Simulation summary

Task: estimate the DFT-r2SCAN result for Cd migration by the vacancy mechanism in RuSi [Pm-3m] (on Si's site, paired with a vacancy of Si) (remark: not checked against measurements; activation energies built on it missed their lab check).
Answer: migration barrier (in all three dimensions) 2.23 eV and top of the highest hop in which the guest moves (above the lowest guest-vacancy pair) 2.23 eV

Task: estimate the DFT-HSE06 result for Sc migration by the vacancy mechanism in zinc-blende GaAs [F-43m] (path: the lowest for long-range travel, on Ga's site, paired with a vacancy of Ga, charge -3).
Answer: migration barrier 2.06 eV

Task: estimate the RPBE on r²SCAN geometries result for lanthanum diffusion by exchange with a vacancy in cubic AlIr [Pm3̄m, No. 221] (substitutional on the Ir site, paired with V_Ir) (remark: not checked against measurements; an upper bound; activation energies built on it missed their lab check).
Answer: migration barrier (in all three dimensions) 3.61 eV and top of the highest hop in which the guest moves (above the lowest guest-vacancy pair) 0.89 eV

Q: What does optB86b-vdW on r²SCAN geometries give for V migration by the interstitial mechanism in Ta4N5 [I4/m] (remark: not checked against measurements)?
A: The migration barrier (along [001]) is 5.01 eV, the upper bound on the migration barrier (in all three dimensions) is 5.40 eV and the solution energy at the highest saddle (against bulk V) is 5.10 eV.